Computed values

Calculations on the gas-phase dissociation CH2Cl2 → CHCl2 + H with ωB97M-V//ωB97X-D3(BJ) (remark: not checked against measurements) yield a 0 K bond dissociation energy of 4.05 eV. With ωB97M-V//ωB97X-D3(BJ), we obtain for the vapor-phase elimination of atomic Br from PbBr3 to give PbBr2 (remark: not checked against measurements) a 0 K bond dissociation energy of 0.77 eV. With CCSD(T)//ωB97X-D3(BJ), we obtain for the gas-phase dissociation SiH3Et → SiH3 + C2H5 (remark: not checked against measurements) a 0 K bond dissociation energy of 3.57 eV. With ωB97M-V//ωB97X-D3(BJ), we obtain for the unimolecular gas-phase decomposition of SeO(OH) to SeO + OH (remark: not checked against measurements) a 0 K bond dissociation energy of 2.58 eV. With B2GP-PLYP-D3(BJ)//ωB97X-D3(BJ), we obtain for the gas-phase dissociation BH2(OH2) → BH2 + H2O (remark: not checked against measurements; the neutral has a lower form) a 0 K bond dissociation energy of 0.50 eV. With PBE0-D3(BJ)//ωB97X-D3(BJ), we obtain for the unimolecular gas-phase decomposition of P(CF3)2 to P(CF3) + CF3 (remark: not checked against measurements) a 0 K bond dissociation energy of 2.66 eV. Calculations on the gas-phase dissociation MoCpBr2 → MoBr2 + Cp with r²SCAN-D4//ωB97X-D3(BJ) (remark: not checked against measurements) yield a 0 K bond dissociation energy of 3.71 eV. With B2GP-PLYP-D3(BJ)//ωB97X-D3(BJ), we obtain for the gas-phase dissociation ZrCl(OEt) → ZrCl + OEt (remark: not checked against measurements; a ground state's spin is unsure; a structure keeps a stray imaginary mode) a 0 K bond dissociation energy of 5.40 eV.